Simulation summary

DFT (r2SCAN) predicts that cubic Laves phase Fe2Gd has a net magnetic moment of 1.1 μB per atom. When it is measured, the saturation moment per atom is 1.12 μB (C15). DFT (r2SCAN) gives Co3Ir7 (C2/m) a net magnetic moment of 0.0 μB per atom. diffusion Monte Carlo on cohesion (with LDA's fixed nodes, against r²SCAN) predicts that Al2MgTe4 (#82) has a correction by diffusion Monte Carlo to the cohesive energy of 0.12 eV per atom. DFT (r2SCAN) predicts that BaH8Mg2Rh (#164) has a shear modulus of 34 GPa and a Young's modulus of 83 GPa.